Simulation summary

* CaO6Ru2Sr in I-42m, no. 121: GGA-PBEsol volume 11.5 Å³/atom